Simulation summary

- clean monoclinic HfO₂(1̄11) surface, C atom (bonded to 3 H and C; one of 2 alike) of intact adsorbed Ru(EtCp)2, surface coverage 0.76 nm⁻²: r2SCAN ΔSCF on r2SCAN+rVV10 geometries (remark: its lab check passed, but had no case like this) C 1s core-level binding energy (CLBE, from the surface's pre-adsorption vacuum level, aligned to one measured peak) 290.32 eV
- TiN [Fm3̄m], suspended (111)-oriented film, 1.1 nm in thickness,, 9 atomic planes, both outermost planes Ti, [12̄1] transport at 300 K: RPBE on rescaled r2SCAN geometries (remark: not checked against measurements) Sharvin conductance per width G_Sh/W at a Fermi-level offset of -0.2 eV 7.05 G₀/nm, Sharvin conductance per width G_Sh/W at a Fermi-level offset of -0.1 eV 8.06 G₀/nm, Sharvin conductance per width G_Sh/W at a Fermi-level offset of +0.1 eV 9.35 G₀/nm, Sharvin conductance per width G_Sh/W at a Fermi-level offset of +0.2 eV 9.84 G₀/nm
- the gas-phase dissociative electron attachment e⁻ + BiOF → BiO⁻ + F: CCSD(T)//ωB97X-D3(BJ) (remark: not checked against measurements) thermochemical threshold at 0 K 2.76 eV
- the gas-phase reaction AsF3 → AsF2 + F: a collision-limit estimate on PBE0-D3(BJ) (remark: not checked against measurements) upper bound on log10(k∞/s⁻¹) at 200 °C -34.5, upper bound on log10(k∞/s⁻¹) at 300 °C -25.4, upper bound on log10(k∞/s⁻¹) at 400 °C -19.1
- amorphous TiO₂ surface bearing 4.1 OH groups per nm², reaction [C4H9S]* + Ti(NMe2)4 → NMe2* + [C4H9S]Ti(NMe2)3 (Ti(NMe2)4 = tetrakis(dimethylamido)titanium) at a full inhibitor layer of butanethiol (bound by BuSH + OH* → C4H9S* + H2O; 2.7 per nm²), 1.46 nm² surface unit cell: rev-vdW-DF2//r2SCAN+rVV10 (remark: not checked against measurements; in the adsorbed product the ligand only bridges to the surface; one patch of a glass that a learned potential made) reaction energy from the separated reactants to the adsorbed products -1.25 eV
- B-Ta₂O₅, La_Ta center, best-case growth conditions for incorporation, μ_La = -9.36 eV and μ_Ta = -8.07 eV with the elemental standard states as zero: r2SCAN with HSE06 band edges (remark: not converged with the cell's size; not checked against measurements) formation energy (charge -2, Fermi level at VBM) 8.32 eV, ΔH_f (E_F = E_VBM + E_g/2) 3.58 eV
- first transition state in the aqueous cleavage of the Si-O bond of SiH(SiH3)2-OH (a cluster model of silicon) by F⁻, 3 further explicit waters, etchant at 1 mol/L, associative path; at this point: Si-F forms: ωB97M-V/SMD//B3LYP-D4 bond order (Wiberg) of the Si–O linkage to the departing fragment 0.69, IAO charge on the central Si atom 0.74 e, net atomic charge of the leaving O from IAO population analysis -0.87 e, Wiberg bond index of the forming Si–F bond 0.19
- amorphous Ga2O3, Ga atom (bonded to 5 O at 1.86 to 2.08 Å), defect-free, quenched sample 4: HSE06 on r2SCAN geometries (remark: such values missed their lab check; a learned potential made the glass) ⁷¹Ga C_Q 7.1 MHz
- adsorbate layer of C₂H₄ on Si-terminated RhSi(011) with the MnP structure (axes c > a > b), 1.58 nm² surface supercell: RPBE//rev-vdW-DF2 (remark: not checked against measurements) E_ads per adsorbate at 0.6 nm⁻² (average, negative = bound) -0.53 eV, E_ads per adsorbate at 4.4 nm⁻² (average, negative = bound) -0.25 eV, E_ads per adsorbate at 5.1 nm⁻² (average, negative = bound) -0.26 eV
- the aqueous equilibrium [MoO2Cl2(H2O)2] ⇌ [MoO2Cl2(OH)(H2O)]⁻ + H⁺: ωB97M-V/SMD//B3LYP-D4 with no outer waters and a literature proton hydration energy (remark: this method missed its lab check; the method's mean absolute error on like measurements is 4.1 log units) pKa (25 °C) -1.6, ΔG° of reaction at 25 °C -8.9 kJ mol⁻¹
- GaN, Mn_Ga center, charge +2, spin 1, about C3v symmetry, nucleus: Ga with 4 N at 1.94 to 1.96 Å, 5.53 Å from the atom with the most spin, mean of 3 alike: HSE06 C_Q(⁶⁹Ga) 5.84 MHz, asymmetry parameter η 0.63, Voronoi spin population of the atom 0.000 electrons
- bare Cu(111), ordered monolayer of the thiol C12H10S (R-SH → RS* + ½ H2, R = biphenyl-4-yl), 4.55 molecules per nm², 2 per cell: optB88-vdW on rev-vdW-DF2 geometries (remark: not checked against measurements; without the metal adatoms that real thiolates bind) reaction energy per molecule relative to the uncoated surface and gas-phase molecules (negative = favorable) -1.89 eV
- Ta₃Ca₂Na₂O₁₀ [I4/mmm], cell and coordinates from the r²SCAN meta-GGA: PBEsol + Boltzmann transport with a constant relaxation time (remark: the same calculation in r2SCAN missed its lab check on Hall coefficients for a constant mean free path; the mean Hall coefficient's sign depends on the scattering that is assumed; may not be converged; so anisotropic that a polycrystal's value can lie far from the mean; numerically unsure, as it hardly conducts in one direction) low-field Hall coefficient R_0 for H ∥ a at T = 295 K 6.84 ×10⁻¹⁰ m³/C, ordinary part of the weak-field Hall coefficient at 295 K for H//c (R_H < 0 if electron-like) -14.8 ×10⁻¹⁰ m³/C, ordinary Hall coefficient R_0 in the weak-field limit at 295 K, averaged over directions (negative for electron-like carriers) -0.370 ×10⁻¹⁰ m³/C
- SiO₂(101) (α-cristobalite, OSiMe3: 2.4 nm⁻², OH: 2.4 nm⁻²), C atom (in C4H8O; bonded to H, O and C, and to C of the surface) of reacted butanal (turned into C5H11O (with CH3 from the slab, on Si)), surface coverage 0.61 nm⁻²: PBEsol ΔSCF on r2SCAN+rVV10 geometries (remark: its lab check passed, but had no case like this; one of several forms of this termination; other products may be lower) C 1s core-level binding energy (CLBE, from the surface's pre-adsorption vacuum level, aligned to one measured peak) 291.08 eV
- gaseous BaMe2: PBE0-D3(BJ) permanent dipole moment 6.71 D, E_HOMO -4.89 eV, calculated HOMO–LUMO gap 3.57 eV, zero point energy 167.3 kJ mol⁻¹, S° at T = 298 K 359 J/(mol K), strongest IR band position (harmonic) 328 cm⁻¹
- gas-phase reaction e + IrH(CO)₂ → Ir(CO)₂ + H⁺ + 2e: B2GP-PLYP-D3(BJ)//ωB97X-D3(BJ) (remark: not checked against measurements; includes a large, rough spin-orbit shift) thermochemical threshold at 0 K 16.34 eV
- Si(100)(2×1) saturated with one OH/H pair per dimer (all OH on one side of the row), inhibitor layer of aniline (bound by aniline → C6H6N* + H*, opening a bond of the surface), 1.18 nm² surface unit cell: ωB97M-V//r2SCAN+rVV10 (remark: r2SCAN+rVV10 missed its lab check on layers' densities and losses; this layer may not form) incremental reaction energy per molecule from 0 to 0.8 molecules per nm² -1.00 eV, incremental reaction energy per molecule from 0.8 to 1.7 molecules per nm² -1.22 eV, incremental reaction energy per molecule from 1.7 to 2.5 molecules per nm² -0.77 eV, incremental reaction energy per molecule from 2.5 to 3.4 molecules per nm² 0.31 eV
- a-In-Zn-O (cation ratio In:Zn = 1:5), O atom (bonded to 2 In and 2 Zn; 3.09 Å from the defect) at an O vacancy (charge +2; the missing O was bonded to 3 In and 2 Zn; nearest metals In at 2.5 Å, In at 2.5 Å, Zn at 2.5 Å, In at 2.6 Å and Zn at 2.7 Å): LAK on r2SCAN geometries (remark: such values missed their lab check; a learned potential made the glass) NQCC C_Q for ¹⁷O 2.31 MHz
- GaInZnO₄ [R3m], Na_In center: DD-RSH-CAM (remark: the host's gap may be too wide) (−/0) acceptor level above the valence band 1.62 eV, (−/0) acceptor level below the conduction band 2.84 eV, (2−/−) double acceptor level above the valence band 2.34 eV, (2−/−) double acceptor level below the conduction band 2.12 eV
- Al₂O₃ [R3̄c], corundum phase, relaxed shear deformation on the (112̄0) plane in the [11̄00] direction: PBEsol shear component of the Cauchy stress at an imposed shear strain of 1.4% 2.14 GPa, shear component of the Cauchy stress at an imposed shear strain of 3.5% 5.32 GPa, shear component of the Cauchy stress at an imposed shear strain of 7% 10.3 GPa, shear component of the Cauchy stress at an imposed shear strain of 10.5% 14.7 GPa, shear component of the Cauchy stress at an imposed shear strain of 14% 18.0 GPa
- gas-phase reaction Ta(NH2)5 → Ta(NH2)4 + NH2: a collision-limit estimate on ωB97M-V//PBE0-D3(BJ) (remark: not checked against measurements) upper bound on log10(k∞/s⁻¹) at 200 °C -19.4, upper bound on log10(k∞/s⁻¹) at 300 °C -12.8, upper bound on log10(k∞/s⁻¹) at 400 °C -8.3
- kotulskite (PdTe) [P6₃/mmc], cell and coordinates from the r²SCAN meta-GGA: r2SCAN + Boltzmann transport with a constant mean free path (remark: not checked against measurements) orbital magnetoresistance with the field perpendicular to the current (three-axis average, field × mean free path = 100 T nm) 2.6 %, orbital magnetoresistance with the field perpendicular to the current (three-axis average, field × mean free path = 1000 T nm) 50 %, longitudinal orbital MR (three-axis average, field × mean free path = 100 T nm) 1.6 %, longitudinal orbital MR (three-axis average, field × mean free path = 1000 T nm) 25 %
- reaction Ru(C6H6)(chd)(g) + 3 [AlH(CH3)2]2(g) → RuAl6(s) + 2 C6H6(g) + 1/2 H2(g) + 5 CH3(g) + 7 CH4(g), chd: 1,3-cyclohexadiene: optB88-vdW//rev-vdW-DF2 (remark: this method missed its lab check, putting depositions too far uphill) ΔE_el for the reaction 3.59 eV, ΔG_rxn (200 °C, each gas at 1 bar) -2.73 eV, ΔG_rxn (300 °C, each gas at 1 bar) -3.98 eV, ΔG_rxn (400 °C, each gas at 1 bar) -5.21 eV
- interstitial O in amorphous In-Zn oxide (In:Zn = 1:1), at a site where it rests at charge 0 as a peroxide ion, with O bonded to Zn at 1.97 Å, In at 2.33 Å, In at 2.40 Å, and O bonded to In at 2.17 Å, Zn at 2.35 Å, In at 2.38 Å: HSE06 (remark: a learned potential made the glass; not checked against measurements, and a related check on crystals missed; the RPA puts such levels lower in energy; one site in one model) (2−/0) transition level below the conduction band 0.45 eV
- gaseous tris(acetylacetonato)gallium (Ga(acac)3), Ga atom (bonded to 6 O), isolated, in vacuum: r2SCAN ΔSCF on r2SCAN+rVV10 geometries (remark: its lab check passed, but lacked some of these elements) Ga 2p3/2 core-level shift (CLS) from gallium coordinated to 3 C in an isolated GaMe3 molecule -0.62 eV, initial-state part of the Ga 2p3/2 shift (relative to Ga bonded to 3 C in gaseous GaMe3) -1.01 eV, final-state (screening) part of the Ga 2p3/2 shift (relative to Ga bonded to 3 C in gaseous GaMe3) 0.39 eV
- gas-phase dissociative ionization e⁻ + Ta(NtBu)F2 → Ta(NtBu)F + F⁺ + 2 e⁻: B2GP-PLYP-D3(BJ)//ωB97X-D3(BJ) (remark: not checked against measurements) thermochemical threshold at 0 K 24.00 eV
- the gas-phase ligand exchange RhCl(PF3)2 + Al(CH3)3 → Rh(CH3)(PF3)2 + Al(CH3)2Cl: r2SCAN-D4//ωB97X-D3(BJ) (remark: not checked against measurements) TS enthalpy at 298 K relative to separated reactants (singlet pathway, step 1 of 2) -140.8 kJ mol⁻¹
- Ga–Sb bond oxidation in GaCl₂(H₂O)-SbH₂ (GaSb cluster model) by aqueous H₂O₂, microsolvated by 3 additional H2O, c(etchant) = 1 mol/L, oxidation in multiple steps: PBE0-D3(BJ)/SMD//B3LYP-D4 (remark: this method missed its lab check; includes the metal's uptake of water; the metal may hold too few waters) relative Gibbs energy of the pre-reactive complex (25 °C, separated reactants as zero) 1.3 kJ mol⁻¹, Gibbs energy of the first transition state relative to the separated reactants (Sb-O forms, O-O breaks and 4 H transfers, 25 °C) 81.6 kJ/mol, Gibbs energy of the intermediate relative to the separated reactants (with the bond whole and no new group other than water on the metal after the oxidant has split, 25 °C) -262.0 kJ/mol, Gibbs energy of the second transition state relative to the separated reactants (Ga-O forms and Ga-Sb breaks, 25 °C) -247.6 kJ/mol, relative free energy of the product complex (PC) at 25 °C, with the sum of the isolated reactants set to zero -331.0 kJ mol⁻¹
- monoclinic P21/c ZrO₂ with uncompensated V_O on 4.69% of the O sites, no external stress, supercell composition Zr₃₂O₆₁: LDA (remark: not checked against measurements) shortest cell edge in the pseudocubic setting 5.073 Å, second-longest pseudocubic lattice parameter 5.188 Å, longest pseudocubic lattice parameter 5.208 Å
- gaseous AlHEt2, name: diethylhydridoaluminium: binary-encounter-Bethe (BEB) theory on Hartree-Fock orbitals with an ωB97M-V threshold (remark: not checked against measurements) total electron ionization cross section at 70 eV 14.9 Å², total electron ionization cross section at 100 eV 14.3 Å², total electron ionization cross section at 200 eV 11.0 Å², total electron ionization cross section at 500 eV 6.30 Å², total electron ionization cross section at 1000 eV 3.78 Å²
- MgO, Ga_Mg center, charge-state-specific ground-state geometry: DD-r2SCAN (remark: not checked against measurements) relaxation volume at charge -1, Fermi level at the top of the valence band 14.6 Å^3, relaxation volume in charge state -1 with the Fermi level at the conduction band minimum 4.2 Å^3, dΔE_f/dε for (001) in-plane biaxial strain (positive in tension), q = -1, ε_F = 0 at the VBM -231 meV/%, rate of change of formation energy with axial tensile strain, stress applied along [110] only, charge -1, electron chemical potential at the valence band maximum -108 meV/%
- thermal ALD cycle RuCp(CO)2Et/purge/H₂/purge for Ru growth on Ru(0001), doses: 10 Pa for 2 s then 100 Pa for 10 s, with 5 s purges: a mean-field microkinetic model on r2SCAN+rVV10//rev-vdW-DF2 (worse than guessing on published processes) (remark: this model missed its lab check; the model has no sink for the precursor's carbon, so any that stays limits growth; no growth of Ru, with solid C favoured; that may be false, as this functional puts deposition too far uphill) net per-cycle Ru growth at 200 °C 0.00 atoms/nm², net per-cycle Ru growth at 300 °C 0.00 atoms/nm²